Calculated properties

| crystal | space group | method | remark | formation energy referenced to the Cmmm phases of Co$_{2}$PtNi and Mn$_{2}$PtNi [meV atom⁻¹] |
|---|---|---|---|---|
| Ni$_{2}$Pt$_{2}$CoMn$_{3}$ | C2/m, monoclinic | revPBE | doubtful: it includes the strain energy of another functional's geometry | 29.46 |